DFT results

Calculations on Be2SeS (Cmmm) with LDA (remark: doubtful: it includes the strain energy of another functional's geometry) yield an excess enthalpy over a mechanical mixture of P42/mnm BeS and P42/mnm BeSe of 6.411 meV/atom.